Simulation summary

hybrid DFT (HSE06) gives a Si dangling bond bonded to two C atoms and one N atom near the interface between nitrided SiO2 and 4H-SiC(11-20) (0.6 Å into the 4H-SiC from interface 1, total charge 0, reaction: Si• + HCl → Si-Cl + H) (remark: one path at one site in one model; the start is hardly a minimum; the reactants have a lower arrangement; not checked against measurements) an Ea (forward) of 0.01 eV.

HSE06 ΔSCF on r2SCAN+rVV10 geometries predicts that a surface O atom (bonded to H and Al, and to W of the adsorbate; level with the adsorbate-free surface's top heavy atom) beside intact adsorbed WOCl4 on OH-terminated amorphous Al2O3 (7.2 OH nm⁻²) (adsorbate coverage of 0.90 per nm²) (remark: its lab check passed, but had no case like this; one small patch, and a learned potential made the glass; the surface is metastable, as it has a lower form; a bond of the surface opens) has an O 1s core-level binding energy (CLBE, from the surface's pre-adsorption vacuum level, aligned to one measured peak) of 537.24 eV and a binding energy offset of the oxygen 1s photoemission peak from the substrate's own peak of 1.25 eV.

r2SCAN+rVV10 gives one He atom in TiO2 glass (guest at the saddle point in one glass model's migration bottleneck, inside a ring with 4 Ti and 4 O members, centred 1.87 Å from the nearest atom before gas insertion, tightest contact He to O 2.00 Å) (remark: a learned potential made the glass) a He Bader charge of -0.04 e, a max. glass-atom displacement of 0.19 angstrom and a glass strain energy of 0.21 eV.

DFT (r2SCAN) predicts that C on O's site next to interstitial F in alpha-quartz SiO2 [P3221] (charge +1) (remark: such values missed their lab check) has an initial-state ΔEB(O 1s), defective minus perfect crystal, for a single atom 2.7 Å from the defect centre (lower signed value of 2 site types there) of 1.19 eV, an initial-state O 1s core-level shift (CLS, binding-energy scale) from pristine bulk for one atom in the shell 2.7 Å from the defect center, higher in value of the shell's 2 site classes of 1.36 eV, an O 1s EB(defective) − EB(pristine) in the initial-state picture for an atom 2.8 Å from the defect centre of 1.48 eV, an O 1s EB(defective) − EB(pristine) in the initial-state picture for an atom 3.0 Å from the defect centre of 0.71 eV, an O 1s EB(defective) − EB(pristine), initial state only, single atom, 3rd highest value of 3 kinds of site at 3.1 Å from the defect centre of 0.72 eV and an initial-state O 1s core-level binding-energy shift relative to the perfect crystal, averaged over 2 atoms 3.1 Å from the defect center (2nd highest value among 3 site types at that distance) of 0.84 eV.

hybrid DFT (HSE06) gives Ti on Pt's site in free-standing monolayer 1T-PtSe2 (remark: r2SCAN+rVV10 and HSE06 give different structures; such sites, shapes and spins missed their lab check) a minimum Ti–Se distance for defect charge -1 of 2.63 angstrom and a Bader (QTAIM) charge of the Ti atom, q = -1 of 1.67 e.

r2SCAN+rVV10 gives the reaction Hf* + 4 F* + 2 Zn(C2H5)2(g) → Hf vacancy + HfF2(C2H5)2(g) + 2 ZnF(C2H5)(g) at a top Hf atom (originally bonded to 6 F) on amorphous HfF4 (1.39 nm² cell) (remark: this method missed its lab check on which materials etch; one site of one small amorphous model) a ΔE_rxn per atom removed (overall reaction) of 5.21 eV.

r2SCAN + transition-state theory with r2SCAN vibrations gives an aluminum monovacancy (V_Al) in cubic Zr3Al intermetallic [Pm-3m] (remark: this method missed its lab check on diffusion in compounds) a log10(D_defect / cm² s⁻¹) at 300 °C of -19.3.

one-shot HSE06 on r2SCAN+rVV10 orbitals and geometries gives a substrate-free Hf0.5Zr0.5O2 film with a thickness of 8 cation layers, cut parallel to the (101) plane of the polar Pca21 crystal (polar axis c, Hf and Zr in alternate planes, at -1.5% biaxial strain, with 1 × (OH⁻ added on the positive face and H⁺ added on the negative face) per 36 Å² cell) (remark: not checked against measurements) a surface formation energy (mean of both faces, relative to the equally strained crystal and free H2O at 0 K) of 1.14 J/m², an energy relative to the bulk monoclinic (P21/c) phase without strain and free H2O at 0 K of 403.6 meV per cation and an E_rel of the parent bulk at equal strain (ref. unstrained bulk m-phase, P21/c) of 84.8 meV per cation.

HISS predicts that a gallium monovacancy adjacent to a nitrogen monovacancy (V_Ga–V_N) in wurtzite GaN [P6_3mc] (total magnetic moment 1 μB for q = +1 and 0 μB for q = 0) has a configuration-coordinate difference ΔQ between the q = +1 and q = 0 equilibrium geometries of 1.78 amu^½ Å and a max. atomic displacement, +1/0 of 0.11 angstrom.

HSE06 (partly with r2SCAN force constants) + T-matrix and Boltzmann transport gives Ti on In's site in ZnInGaO4 [R3m] (ordered model, charge +1, no free-carrier scattering, 1e20 defects/cm³, averaged over directions) (remark: the same calculation in r2SCAN missed its lab check on dopants that give free carriers; the defect's scattering is probably a little low; the change in the bonds probably reaches beyond the atoms calculated; the real, disordered material conducts heat much less well) a lattice thermal conductivity (T = 300 K, boundary mean free path Λb = 20 nm) of 5.35 W/(m K), a lattice thermal conductivity (T = 300 K, boundary mean free path Λb = 100 nm) of 9.32 W/(m K) and a lattice thermal conductivity (T = 300 K, boundary mean free path Λb = 1000 nm) of 15.7 W/(m K).

r2SCAN ΔSCF on r2SCAN+rVV10 geometries predicts that a Br atom (in Br3Si; bonded to Si; one of 3 alike) of reacted SiBr4 (split into Br3Si (on Si) and Br (on Si)) on unpassivated silicon (100) in the p(2×2) tilted-dimer structure (adsorbate coverage of 0.85 per nm²) (remark: its lab check passed, but had no case like this; other products may be lower) has a Br 3d5/2 core-level binding energy (CLBE, from the surface's pre-adsorption vacuum level, aligned to one measured peak) of 74.88 eV.

optB86b-vdW on r2SCAN geometries gives cobalt impurity atoms dissolved in tetragonal TiAl3 intermetallic [I4/mmm] (chemical potentials bounded by the elemental phases or spontaneous vacancy formation, competing compounds not considered) (remark: the same calculation in r2SCAN missed its lab check; this route is in doubt) an equilibrium Ea for Al-vacancy-assisted diffusion from the ground-state site, Ti-rich of 2.77 eV and an equilibrium activation energy Q for diffusion via Al vacancies in the Al-rich limit, measured from its lowest-energy site of 4.47 eV.

rev-vdW-DF2 predicts that MoI2 bound to the silicon-terminated (10-11) face of hexagonal-phase MoSi2 has a nearest-neighbour Mo_ads–Si_surf distance of 2.45 angstrom, a d_min(Mo_ads-Mo_surf) of 2.58 angstrom, a nearest-neighbour I_ads–Si_surf distance of 2.58 angstrom and a maximum Mo–I bond distance in the adsorbate of 3.05 angstrom.

HSE06 on r2SCAN+rVV10 geometries gives S-site-doped 2H-WS2 (P63/mmc) with an atomic ratio P/(S + P) of 2.08% (7.7×10²⁰ cm⁻³) (ordered uncharged dopants in a bulk layered crystal, r2SCAN+rVV10-optimized lattice of the undoped material, spin-orbit effects ignored) (remark: not checked against measurements) a number of free holes contributed by each dopant atom of 1 and a calculated energy gap of the pure host crystal of 1.576 eV.

rev-vdW-DF2 with HSE06 band edges predicts that an interstitial zinc atom (Zn_i) in β-Si3N4 [P6_3/m] (μi = μi(pure element) for every species) (remark: a lower state may be missing; not checked against measurements) has a defect formation energy at mid-gap of 3.52 eV and a favoured charge state with the Fermi energy at the middle of the band gap of 0.00 e.

r2SCAN+rVV10 predicts that a rearranged form of fluorinated wurtzite ZnO(10-10), with F, after adsorbing 0.7 HF per nm² (1.34 nm² cell) (remark: a rebuilt layer, which a real surface needn't reach) has an E_VBM − E_vac for the upper half of the slab of -7.29 eV and a lowest empty level of the top half of the slab, measured from vacuum of -5.40 eV.

G0W0@r2SCAN + r2SCAN relaxation energies predicts that an interstitial aluminum atom (Al_i) in cubic BAs [F-43m] (remark: a lower state may be missing; not converged with the cell's size; not checked against measurements) has an E(2+/1+) - E_VBM of 1.20 eV.

optB88-vdW//rev-vdW-DF2 gives Ru(CH2CHCHCH) adsorbed on Ru(0001) precovered with 11.8 O per nm² (1.02 nm² cell) (remark: the same calculation in rev-vdW-DF2 missed its lab check on clean surfaces; it binds differently on the clean surface) a change in E_ads with respect to the pristine surface (positive = less strongly bound) of 1.24 eV.

RPBE on r2SCAN+rVV10 geometries gives a single Ru adatom on substrate-free graphene with a Stone-Wales defect (remark: the same calculation in r2SCAN+rVV10 missed its lab check) a maximum binding energy over all sites, relative to the free atom (positive = bound) of 1.87 eV, a penetration transition-state energy vs. free atom of 1.07 eV, a lowest-energy-site energy with respect to an adatom on the pristine monolayer of -0.95 eV and a transition-state energy for passing through the sheet, relative to an adatom on the pristine sheet of 1.98 eV.

transition-state theory on ωB97M-V//PBE0-D3(BJ) gives the gas-phase reaction AlH2(NEt2) → AlH3 + EtN=CHMe (remark: not checked against measurements; the saddle lies below the separated products) a lg(k∞/s⁻¹) at T = 200 °C of -2.3, a lg(k∞/s⁻¹) at T = 300 °C of 0.5 and a lg(k∞/s⁻¹) at T = 400 °C of 2.4.

DFT (PBEsol) gives polar Pca2₁ ZrO2 with cation-site fractions of 12.5% In and 12.5% Nb (0 GPa, Zr24In4Nb4O64 quasirandom supercell, single configuration) (remark: not checked against measurements) a tr(ε∞)/3 of 5.67.

optB88-vdW//rev-vdW-DF2 gives cyclo[C(CH2CH3)(SiI)CHCHCHCH] adsorbed on Ni-terminated δ-Ni2Si(100) (axes b < a < c) (remark: the same calculation in rev-vdW-DF2 missed its lab check) a ΔE_form (ref. CH4(g), SiH4(g), HI(g), H2(g)) of 3.87 eV.

r2SCAN-D4/SMD//B3LYP-D4 with 12 explicit outer waters predicts that the aqueous half-reaction [Ir(OH)6]²⁻ + H⁺ + e⁻ ⇌ [Ir(OH)5(H2O)]²⁻ (remark: the method's mean absolute error on like measurements is 0.30 V) has a standard electrode potential relative to the standard hydrogen electrode (SHE) of 0.15 V.

PBE0-D3(BJ)//ωB97X-D3(BJ) gives the gas-phase dissociation tBuCl → tBu + Cl (parent molecule: tert-butyl chloride) (remark: not checked against measurements) an energy required to break the bond at T = 0 K of 3.46 eV.